Computed values

| Crystal | System | Theory | Remark | Surface excess energy per unit area relative to the parent crystal and gaseous H2O at 0 K, averaged over both sides [J/m²] | Energy above the monoclinic bulk (space group P21/c), with H2O referenced to the free molecule at 0 K [meV per cation] |
|---|---|---|---|---|---|
| Pca2_1 ZrO2 (101) slab in vacuum (8 cation layers) | c-axis polarization, 5 H2O added to each side of the slab, in-plane cell area 37 Å² | r²SCAN on r²SCAN+rVV10 geometries | not checked against measurements; includes the effect of the field from its faces' net charge; it may have no barrier to the lower form; only metastable | -0.541 | -106.5 |